DFT results

| formula | symmetry | functional | result |
|---|---|---|---|
| CuBeGaSe3 | Cm, monoclinic | DFT-r2SCAN | mean net atomic charge of Cu from Bader analysis 0.41 e; mean net atomic charge of Be from Bader analysis 1.63 e; mean net atomic charge of Ga from Bader analysis 1.07 e; mean net atomic charge of Se from Bader analysis -1.04 e |
| C22H28Br2N4O2PdS2 | P-1 | r²SCAN+rVV10 | ΔE_hull 165 meV/atom; cohesion energy 4.67 eV/atom; mass density 1.91 g/cm^3 |
| GeIrSe | P21, monoclinic | DFT-r2SCAN | average QTAIM atomic volume of Ge 15.4 Å³; average QTAIM atomic volume of Ir 18.9 Å³; average QTAIM atomic volume of Se 19.8 Å³ |
| pyrochlore Sn2Ta2O7 | - | r²SCAN + SOC | band gap E_g including spin-orbit coupling (r2SCAN) 1.60 eV |
| Sc5Rh6Sn | Immm, orthorhombic | DFT-r2SCAN | real dielectric function ε_1(633 nm) -3.0; dielectric loss factor ε″ at 633 nm wavelength 13 |
| LaY8 | Fmm2 | DFT-r2SCAN | ρλ along the worst axis 46.7 ×10⁻¹⁶ Ω m²; current spin polarisation P -10 % |
| PdPtAuZn | P4mm, tetragonal | DFT-r2SCAN | optical reflectivity R at 450 nm 54 %; optical reflectivity R at 550 nm 61 %; optical reflectivity R at 633 nm 62 %; optical reflectivity R at 650 nm 61 % |
| Cs4Y3UTe8 | R-3m | r²SCAN+rVV10 | electron mass m* in the basal (ab) plane 0.43 mₑ; effective mass of electrons along the crystallographic c axis 0.62 mₑ |
| Fr2LiEuI6 | Fm-3m, cubic | r²SCAN+rVV10 | magnetic polarization J 0.16 T; spin polarization at the Fermi level 78 % |
| Cu3Ag | Cmmm, orthorhombic | DFT-r2SCAN | absorption cross section per unit volume of a small sphere in water from 400 to 700 nm 30 μm²/μm³; absorption cross section per unit volume of a small sphere in water from 700 to 1350 nm 0.93 μm²/μm³ |
| Ca2Rh4PdSb3 | P-4m2 | DFT-r2SCAN | per-atom electron population of the occupied Sb(5p) states 3.5; mean energy of the filled antimony 5p states measured from the Fermi level -4.02 eV |
| MnPdCu6 | P-6m2, hexagonal | DFT-r2SCAN | mean interband ε″ (800–2500 nm) 37 |
| SrPtO3 | Pnma, orthorhombic | DFT-r2SCAN | hole mass along the b-axis 1.5 mₑ; m_h* (∥ a) 4.0 mₑ; hole mass parallel to the c-axis 5.1 mₑ |
| Ti3Nb2Co2 | C2/m, monoclinic | DFT-r2SCAN | minimum Ti–Co interatomic distance 2.41 Å; minimum Nb–Co interatomic distance 2.61 Å |
| Li2ZrSe3 | C2/m | DFT-r2SCAN | valence-band separation E_v1 − E_v2 0.00 eV |
| ScZrCoIr | F-43m, cubic | DFT-r2SCAN | mean net atomic charge of Sc from Bader analysis 1.58 e; mean net atomic charge of Zr from Bader analysis 1.59 e; mean net atomic charge of Co from Bader analysis -0.78 e; mean net atomic charge of Ir from Bader analysis -2.38 e |